Computed values

Calculations on the (0001) surface of RuIr2Co2 in R-3m (10.5 Å film) with BEEF-vdW (remark: doubtful: it includes the strain energy of another functional's geometry) yield a surface formation energy of 1.85 J m⁻².
Calculations on ZnSb2 in P43212 with hybrid DFT (HSE06) yield a calculated direct band gap of 1.367 eV.
With TPSS, we obtain for cubic scandium nitride a density of states N(E) averaged over approximately E_F ± 0.4 eV of 0.035 states/eV per atom.
Calculations on the (100) surface of Mg2Sn5 in P4/mbm (15.6 Å film) with DFT-PBEsol yield a surface formation energy of 0.55 J m⁻².
Calculations on the (010) surface of Hf5TaC6 in C2/m (14.6 Å film) with DFT (r2SCAN) yield an E_vac − E_F of 3.29 eV.
With hybrid DFT (HSE06), we obtain for the (11-20) surface of BaPdP in P-6m2 (4.2 Å film) an E_vac − E_F of 2.78 eV.
Calculations on Ge_Al in HfTiPd₄Al₂ in P-6m2 (1 in every 8 substituted) with HSE12s yield a density of states N(E) averaged over approximately E_F ± 0.4 eV of 0.435 states/eV per atom.
Calculations on Au_Pd[0] (site 3 of 3) in Pd₅Au in C2/m (36-atom supercell) with DFT-PBEsol yield a density of states N(E) averaged over approximately E_F ± 0.4 eV of 1.501 states/eV per atom.
With hybrid DFT (HSE06), we obtain for v_Sb[0] in Sc₄SnC₂Sb in P-6m2 (32-site supercell, all Δμ = 0 relative to the elemental phases) (remark: doubtful: it includes the strain energy of another functional's geometry) a defect formation enthalpy ΔH_f of 1.71 eV.
With HSE03, we obtain for the Sr₂NiCu₃Si₂ (11-20) surface in P3m1 (t_film = 8.1 Å) an E_vac − E_F of 3.31 eV.
With r2SCAN+SOC, we obtain for Sc_Zr (site 1 of 2) in ZrCuGa in P-6m2 (1 in every 12 substituted) a ΔE_sub of -0.03 eV.
Calculations on a 2D sheet of rhombohedral chromium(III) chloride (1L nanosheet) with r2SCAN+rVV10 yield an energy of cleavage of 0.21 J m⁻².
With HSE06+D3(BJ), we obtain for AgNCO in P2₁/m a calculated max. energy gap near E_F of 4.474 eV and a calculated electronic gap between occupied and empty levels of 4.474 eV.
Calculations on Co_Pd in PtPd₃In₄ in R3 (1 in every 12 substituted) with HSE12s yield a DOS spin polarization near E_F of -3.29 %, a cell spin magnetic moment of 1.985 μB and a maximum atom-resolved spin moment of 2.007 μB.
Calculations on a neutral Sb vacancy (site 2 of 2) in Ca8Sb5P in I-4 (28-atom cell) with DFT (r2SCAN) yield a density of states N(E) averaged over approximately E_F ± 0.4 eV of 0.335 states/eV per atom.
Calculations on the Li₂ZnSiS₄ (100) surface in I-4 (t_film = 13.8 Å) with DFT-PBEsol yield an electron affinity χ of 3.49 eV.